Compound  Space group  Case  Method  Remark  Result
monoclinic C6F4I2  P21/c  -  r²SCAN+rVV10+SOC  -  hole mass (harmonic mean over directions) 1.826 m_e
trigonal CdPbSe2  P3m1  pressure: 4 GPa  PBEsol  -  hole mass (harmonic mean over directions) 0.721 m_e
MgCdO2  P4/nmm  -  SOGGA  -  hole mass (harmonic mean over directions) 0.707 m_e
trigonal Fe2BiF9  P321  -  r2SCAN  not the ground state  hole mass (harmonic mean over directions) 1.289 m_e; largest spin moment on one atom 4.297 μB
tetragonal CH4N2Se  P-421m  +3% (001) biaxial strain, out-of-plane dimension fixed  LDA  doubtful  hole mass (harmonic mean over directions) 2.323 m_e
rhombohedral Sr2TeCl2  R-3m  -  SCAN+rVV10  -  hole mass (harmonic mean over directions) 0.713 m_e
CuPS3  P42/mnm  at 3 GPa  LDA  -  hole mass (harmonic mean over directions) 1.147 m_e
Sc2GaF9  P-3m1  -1.2% uniaxial strain along [0001]  LDA  doubtful  hole mass (harmonic mean over directions) 3.013 m_e